clean NiAl(110) slab, O atom (bonded to S, and to Al and Ni of the surface) of intact adsorbed SO2, coverage 1.08 per nm²; r2SCAN+rVV10; r(O-S): 1.65 Å; length of the O-Al bond to the substrate: 1.84 Å; length of the O-Ni bond to the substrate: 2.20 Å; height above the topmost non-hydrogen atom of the adsorbate-free surface: 1.4 Å
gas-phase reaction Si(CH3)3(OCH3) + Si(OOH)(OSiH3)3 → Si(CH3)3(OOSi(OSiH3)3) + CH3OH, second reactant: a molecular model of a hydroperoxide; surface modeled: silica; PBE0-D3(BJ)//ωB97X-D3(BJ) (remark: not checked against measurements); activation enthalpy ΔH‡ at 298 K for the singlet pathway from isolated reactants: 81.9 kJ mol⁻¹
the second transition state in the aqueous cleavage of the Si-O bond of Si(NH2)(OH)2-OSiH3 (a cluster model of silicon oxynitride) by F⁻, 3 further explicit waters, etchant at 1 mol/L, associative path; at this point: Si-O breaks; ωB97M-V/SMD//B3LYP-D4; Wiberg bond order (WBO) of the silicon–oxygen bond to the leaving group: 0.14; partial charge on the central Si from IAO population analysis: 1.92 e; net atomic charge of the leaving O from IAO population analysis: -1.06 e
reaction chain-C6* → CCCCC* + C* on Si-terminated tetragonal WSi2(112), chain-C6: a chain of bare carbon atoms; rev-vdW-DF2 (remark: this method missed its lab check; the surface itself rearranges; only an estimate, as no saddle converged); activation energy from the adsorbed reactant: 1.85 eV
amorphous InGaZnO4 of low density (5.24 g/cm³), Zn atom (with a share of the trapped electrons; neighbours O at 2.00, 2.07 and 2.14 Å; nearest metal Ga at 2.55 Å; 1.75 Å from the defect) at an O vacancy (charge 0; the missing O was bonded to 1 Ga and 2 Zn; nearest metals Ga at 1.6 Å, Zn at 1.7 Å, Zn at 2.1 Å, Zn at 2.9 Å and Ga at 3.0 Å); r²SCAN (remark: such values missed their lab check; a learned potential made the glass; includes a lasting rearrangement of the glass); C_Q(⁶⁷Zn): 19.8 MHz; EFG tensor asymmetry: 0.70
α-cristobalite SiO2(101) with 4.9 single silanols per nm², O atom (in Cl2OV; bonded to V; accepting an H bond from O) of the adsorbed product of the step O-H* + VOCl3 → O-VOCl2* + HCl, coverage 0.61 per nm²; HSE06 ΔSCF on r2SCAN+rVV10 geometries (remark: its lab check passed, but had no case like this; the product may have lower forms); BE(O 1s) relative to E_vac of the surface prior to adsorption (single-line experimental calibration): 537.85 eV; O 1s CLS relative to the substrate component: -0.11 eV
clean Cu(111), inhibitor layer of butanoic acid (bound by nPrCOOH → C4H7O2* + ½ H2), 1.48 nm² cell, 0.7 molecules per nm²; r2SCAN+rVV10; work function Φ: 4.56 eV
4-layer-thick MoSe2 sheet with an AbA-BcB-CaC-AbA stacking arrangement, sites lettered from the bottom, anions in capitals; rev-vdW-DF2 with spin-orbit coupling (remark: not checked against measurements); avg. ESP at layer 2 atoms minus avg. ESP at layer 1 atoms (bottom-up numbering): -43.7 mV; avg. ESP at layer 3 atoms minus avg. ESP at layer 2 atoms (bottom-up numbering): -55.0 mV; avg. ESP at layer 4 atoms minus avg. ESP at layer 3 atoms (bottom-up numbering): -63.4 mV
Si monovacancy on C40 NbSi2(10-10) with Si termination, top atoms shifted to the lowest form found in the cut's own cell; r2SCAN + transition-state theory with r2SCAN vibrations (remark: this method missed its lab check on pure metals' adatoms); log10 of the defect diffusivity along [010] in cm²/s at 300 °C: -10.1; lg(δD) for surface mass transport parallel to [010], δD in cm³/s, T = 100 °C, stoichiometric crystal: -27.7; lg(δD) for surface mass transport parallel to [010], δD in cm³/s, T = 300 °C, stoichiometric crystal: -21.4; lg(δD) for surface mass transport parallel to [010], δD in cm³/s, T = 400 °C, stoichiometric crystal: -19.7
monoclinic (P21/c) Hf0.5Zr0.5O2 with N on 1.56% of the anion sites and F on 1.56% of the anion sites, stress-free, one quasi-random Hf16Zr16O62NF cell; r2SCAN+rVV10 (remark: not checked against measurements); shortest edge length of the pseudo-cubic unit cell: 5.119 Å; intermediate pseudocubic lattice parameter: 5.205 Å; longest pseudocubic axis: 5.286 Å
monoclinic HfO2 [P21/c], Al dopant on a Hf site (Al_Hf), net spin 2 μB at charge +1 and 1 μB at charge 0; HISS (remark: the same atoms are lower as another defect; the host itself traps this carrier about as well; this method missed its lab check); E(+/0) - E_VBM: 0.96 eV; E_CBM - E(+/0): 5.61 eV
bare β-Ga2O3(010), surface Ga atom (bonded to 5 O; 1.7 Å below the adsorbate-free surface's top heavy atom) beside the adsorbed product of the step HfCl4 → HfCl3* + Cl*, coverage 0.73 per nm²; r2SCAN on r2SCAN+rVV10 geometries (remark: the surface is metastable, as it has a lower form; the product may have lower forms); net Bader charge of the gallium atom in the ground state: 1.93 e; final-state Bader charge of Ga, including the core-hole charge: 2.29 e